compound & theory & shortest interfacial W–Si bond, adsorbate W to surface Si [Å] & shortest W-W bond length at the adsorbate/surface interface [Å] & shortest interfacial O–Si bond, adsorbate O to surface Si [Å] & W–F bond distance in the adsorbate [Å] & W–O bond distance in the adsorbate [Å] \\
\hline
WOF/t-WSi$_{2}$(112) (Si-terminated) & rev-vdW-DF2 & 2.52 & 3.21 & 1.68 & 1.89 & 1.95 \\